reaction Al(CH3)(Cp)* → Al(Cp)* + CH3* on Al/Ru-terminated RuAl(110)
functional: rev-vdW-DF2
Al-C distance in the transition state (breaking bond): 2.51 Å
magnitude of the transition state's imaginary frequency (rigid slab): 155 cm-1
net Bader charge on the adsorbate in the transition state: 0.14 e
zero-point correction to the forward barrier: -0.02 eV

dissociation of adsorbed Al(CH<sub>3</sub>)<sub>2</sub>Cl into adsorbed Al(CH<sub>3</sub>)Cl and CH<sub>3</sub> on Al-terminated Al<sub>3</sub>Ta(110) with 7.2 preadsorbed Br atoms per nm², surface cell area 1.4 nm²
functional: rev-vdW-DF2
remark: the barrier may be far too high, as the path may not begin at the reactant's lowest pose; the surface itself rearranges; counts from the reactant's rearranged layer; the top may be too high, as its layer is in a higher form than the reactant's; may include a further rebuilding of the surface
Al-C distance in the transition state (breaking bond): 3.17 Å
magnitude of the transition state's imaginary frequency (rigid slab): 70 cm-1
net Bader charge on the adsorbate in the transition state: 0.06 e
zero-point correction to the forward barrier: 0.00 eV

the reaction AlH(EtCp)* → AlH* + (EtCp)* on Al-terminated Ni2Al3(10-11)
functional: rev-vdW-DF2
Al-C distance in the transition state (breaking bond): 2.40 Å
magnitude of the transition state's imaginary frequency (rigid slab): 65 cm-1
net Bader charge on the adsorbate in the transition state: -1.16 e
zero-point correction to the forward barrier: -0.11 eV

reaction AlH(CH<sub>3</sub>)Cl* → AlHCl* + CH<sub>3</sub>* on Al/Cu-terminated η2-CuAl(001) (axes b < c < a)
functional: rev-vdW-DF2
Al-C distance in the transition state (breaking bond): 3.28 Å
magnitude of the transition state's imaginary frequency (rigid slab): 36 cm-1
net Bader charge on the adsorbate in the transition state: -1.36 e
zero-point correction to the forward barrier: -0.02 eV